When the initial uptake of tricarbonyl(trimethylenemethane)ruthenium with no inhibitor on pair of bare Mo(110) and, as its reference, amorphous SiO$_{2}$ with 4.1 OH/nm² (10 Pa precursor partial pressure) is calculated with transition-state theory on optB88-vdW//r2SCAN+rVV10 (no better than guessing on published processes) (remark: r2SCAN+rVV10 missed its lab check on sticking probabilities; first steps on ideal surfaces, not a film's selectivity; one patch of a glass that a learned potential made; the reference surface relaxed to a lower form; the slab has a lower form; this approach missed its lab check on selectivity; uptake on Mo(110) may be too high), the log10[uptake rate on Mo(110) / uptake rate on SiO$_{2}$] at 150 °C is 4.6.